crystal  symmetry  method  result
Mg2Pd3Sn  P-3m1  r2SCAN+SOC  ΔHf -0.69 eV atom⁻¹
CaCuPtSi2  I-4m2  r2SCAN meta-GGA  density of electronic states g(E) within roughly 0.2 eV on either side of the Fermi level 0.420 states/eV per atom
Ni4PdW  F-43m  r2SCAN+rVV10  density of electronic states g(E) within roughly 0.2 eV on either side of the Fermi level 0.784 states/eV per atom
GeZr2  I4/mcm  DFT (PBEsol)  ΔHf -0.81 eV atom⁻¹